DFT results

AuInS2 (R-3m), at T = 600 K by DFT (r2SCAN) -> phonon thermal conductivity in the a direction inside one 100 nm grain 2.1 W/m-K, κL along b in a single 100 nm grain 2.1 W/m-K, lattice thermal conductivity along the c axis within a single 100 nm grain 4.9 W/m-K
CdGaAsS (R3m), at 600 K by DFT (r2SCAN) -> phonon thermal conductivity in the a direction inside one 100 nm grain 4.0 W/m-K, κL along b in a single 100 nm grain 4.0 W/m-K, lattice thermal conductivity along the c axis within a single 100 nm grain 2.7 W/m-K
Ba2Yb(BO3)2Cl (P21/m), at T = 300 K by DFT (r2SCAN) -> phonon thermal conductivity in the a direction inside one 100 nm grain 1.4 W/m-K, κL along b in a single 100 nm grain 1.5 W/m-K, lattice thermal conductivity along the c axis within a single 100 nm grain 0.97 W/m-K
BaSrTi2N4 (P4mm), at 300 K by DFT (r2SCAN) -> phonon thermal conductivity in the a direction inside one 100 nm grain 6.2 W/m-K, κL along b in a single 100 nm grain 6.2 W/m-K, lattice thermal conductivity along the c axis within a single 100 nm grain 3.1 W/m-K
Cs2La2PaSe6 (C2/m), at T = 300 K by r2SCAN+rVV10 -> phonon thermal conductivity in the a direction inside one 100 nm grain 1.3 W/m-K, κL along b in a single 100 nm grain 1.2 W/m-K, lattice thermal conductivity along the c axis within a single 100 nm grain 0.73 W/m-K
Sr6BiAl(BO3)6 (R-3), at T = 600 K by DFT (r2SCAN) -> phonon thermal conductivity in the a direction inside one 100 nm grain 0.99 W/m-K, κL along b in a single 100 nm grain 0.99 W/m-K, lattice thermal conductivity along the c axis within a single 100 nm grain 1.2 W/m-K
ordered HfSe1.5S0.5 (P-3m1), at T = 300 K by r2SCAN+rVV10 -> phonon thermal conductivity in the a direction inside one 100 nm grain 5.4 W/m-K, κL along b in a single 100 nm grain 5.4 W/m-K, lattice thermal conductivity along the c axis within a single 100 nm grain 0.95 W/m-K
Tl2Sc2TeS6 (C2/m), at T = 300 K by r2SCAN+rVV10 -> phonon thermal conductivity in the a direction inside one 100 nm grain 1.3 W/m-K, κL along b in a single 100 nm grain 1.3 W/m-K, lattice thermal conductivity along the c axis within a single 100 nm grain 0.58 W/m-K
Na2Ho2B2TeO10 (P21/c), at T = 300 K by DFT (r2SCAN) -> phonon thermal conductivity in the a direction inside one 100 nm grain 2.0 W/m-K, κL along b in a single 100 nm grain 2.3 W/m-K, lattice thermal conductivity along the c axis within a single 100 nm grain 3.1 W/m-K
BaCu2V2O8 (I-42d), at T = 600 K by DFT (r2SCAN) -> phonon thermal conductivity in the a direction inside one 100 nm grain 0.97 W/m-K, κL along b in a single 100 nm grain 0.97 W/m-K, lattice thermal conductivity along the c axis within a single 100 nm grain 1.7 W/m-K
NbSiO4 (I41/amd), at 600 K by DFT (r2SCAN) -> phonon thermal conductivity in the a direction inside one 100 nm grain 6.5 W/m-K, κL along b in a single 100 nm grain 6.5 W/m-K, lattice thermal conductivity along the c axis within a single 100 nm grain 9.9 W/m-K
SrCuScTe2Se (Cmcm), at T = 600 K by r2SCAN+rVV10 -> phonon thermal conductivity in the a direction inside one 100 nm grain 1.4 W/m-K, κL along b in a single 100 nm grain 0.71 W/m-K, lattice thermal conductivity along the c axis within a single 100 nm grain 1.0 W/m-K